First-principles data

amorphous Ga-Zn oxide (Ga:Zn = 1:5), O atom (bonded to 1 Ga and 3 Zn; 2.66 Å from the defect) at an O vacancy (charge +2; the missing O was bonded to 1 Ga and 3 Zn; nearest metals Ga at 2.0 Å, Zn at 2.1 Å, Zn at 2.6 Å, Zn at 2.7 Å and Ga at 3.2 Å) by LAK on r2SCAN geometries (remark: such values missed their lab check; a learned potential made the glass) -> quadrupole coupling C_Q of ¹⁷O 2.82 MHz